crystal & space group & method & remark & E_form [eV/atom] & lab value \\
\hline
Ca3CuAl3Sn2 intermetallic & P-62m, hexagonal & DFT (PBEsol) & - & -0.45 & - \\
MgCdAt4 & I41/a & rVV10 & - & -0.77 & - \\
KBrF2 & P63/mmc & DFT (LDA) & - & -2.01 & - \\
beta1-Cu3Al & Fm-3m & DFT (PBEsol) & - & -0.18 & Cu3Al (phase not stated): formation enthalpy = -16.8 kcal/mol, or -0.182 eV/atom (298 K) \\
ZnCdAt4 & P2221 & DFT (r2SCAN) & - & -0.81 & - \\
MgLu2GeO6 & R3 & DFT (r2SCAN) & - & -3.06 & - \\
vanadium boride (V3B2) & P4/mbm, tetragonal & hybrid DFT (HSE06) & - & -0.89 & formation enthalpy = -303.76 kJ/mol (298 K) \\
Sc3Ir2In3 & P-62m & SevenNet-l3i5 (machine-learned potential) & - & -0.66 & - \\
beta-BaZrP2O8 & - & DFT (PBEsol) & - & -2.91 & - \\
TaMoIr10 & C2/m & hybrid DFT (HSE06) & - & -0.39 & - \\
Pb7Si3C4 & R3m, rhombohedral & DFT (PBEsol) & - & 0.81 & - \\
CaLaPdGa intermetallic & F-43m, cubic & rSCAN & doubtful: it includes the strain energy of another functional's geometry & -0.62 & - \\
Ga7N3Sb4 & R3, rhombohedral & hybrid DFT (HSE06) & - & -0.02 & - \\
Cs2ZnGeCl6 & Fm-3m, cubic & DFT (LDA) & - & -1.64 & - \\
hafnium niobium indium carbide (Hf2NbInC) & P4/mmm, tetragonal & SCAN & - & -0.47 & - \\
Sc2Y intermetallic & I4/mmm, tetragonal & optB88-vdW & - & 0.06 & - \\
BaCaZnCd & F-43m & r2SCAN+rVV10 & - & -0.22 & - \\
CaAgSbO4 & I-4, tetragonal & DFT (PBEsol) & - & -1.43 & - \\
Co2TaAl3 intermetallic & Cmmm, orthorhombic & DFT (r2SCAN) & - & -0.20 & - \\
Na2ThBrCl5 & Cm & r2SCAN+D3(BJ)-ATM & - & -2.31 & - \\
TiNbFe intermetallic & Imma, orthorhombic & DFT (r2SCAN) & - & 0.10 & - \\
Sc2HfIr2 intermetallic & P-3m1, trigonal & TM & - & -0.74 & - \\
CaZrO3 & R-3c & DFT (LDA) & doubtful: it includes the strain energy of another functional's geometry & -3.68 & CaZrO3 (Pnma): formation enthalpy = -1765.2 kJ/mol (298 K) \\
titanium hafnium germanide (TiHfGe) & P4/nmm, tetragonal & r2SCAN+rVV10 & - & -0.45 & - \\